WC gives the (11-20) surface plane of trigonal lutetium(III) fluoride (LuF3) in P-3m1 (3.9 Å thick film) a surface energy γ of 0.27 J m-2.
SCAN predicts that Sn substituting for Sc in ScGaO3 in R-3 (1 in 8) (remark: doubtful: it includes the strain energy of another functional's geometry) has a substitution energy E_sub of 7.10 eV.